Computed values

Al(CH3CH(CH2)CH3)(Me-amd) adsorbed on Al/Cu-terminated θ-CuAl2(101), Me-amd: N,N'-dimethylacetamidinate by rev-vdW-DF2 → shortest adsorbate-to-substrate Al–Cu bond distance 2.37 angstrom, shortest bond from adsorbate Al to surface Al 2.91 angstrom, shortest adsorbate-to-substrate N–Al bond distance 2.08 angstrom, longest Al-C bond length in the adsorbate 2.46 angstrom, longest intra-adsorbate C-C bond length 1.54 angstrom, longest Al-N bond length in the adsorbate 2.07 angstrom